compound & space group & functional & position of the reflectivity dip [nm] & reflectance at the dip [%] \\
\hline
LaYRh$_{2}$In$_{4}$ intermetallic & Amm2 & r²SCAN & 550 & 47 \\